With rev-vdW-DF2, we obtain for the reaction Cu(acac)* + O* → Cu(CH3C(O)CHC(CH2)O)* + OH* on Cu(111) (acac: acetylacetonate) (remark: this method puts whole depositions too far uphill) a reaction energy (each species adsorbed separately) of 0.03 eV.